Simulation summary

| crystal | symmetry | theory | heat of formation [eV per atom] |
|---|---|---|---|
| Rb2Li2ThS4 | C2/m | r²SCAN+rVV10 | -1.82 |
| tetragonal intermetallic HfPt₉In₂ | #123 | DFT (r2SCAN) | -0.70 |
| trigonal aluminum tin sulfide AlSnS₂ | #156 | r²SCAN+rVV10 | -0.84 |
| tetragonal intermetallic TiGa₂ | #141 | DFT (r2SCAN) | -0.48 |
| C15H13ClN2O2 | Cc | r²SCAN+rVV10 | -0.13 |
| rhombohedral indium aluminum vanadium oxide In₂AlVO₆ | #146 | r²SCAN+U | -2.39 |
| monoclinic C₁₀H₂₂N₂O | #15 | r²SCAN+rVV10 | -0.24 |
| PuRh2Si2 | I4/mmm | DFT (r2SCAN) | -1.05 |
| monoclinic MnPO₄ | #15 | r²SCAN+U | -2.30 |
| orthorhombic YSb₃O₉ | #63 | DFT (r2SCAN) | -1.97 |
| Rb2BiInTe4 | I-42m | r²SCAN+rVV10 | -0.76 |
| cubic intermetallic Ca₃Fe₄Ga₄ | #217 | DFT (r2SCAN) | -0.22 |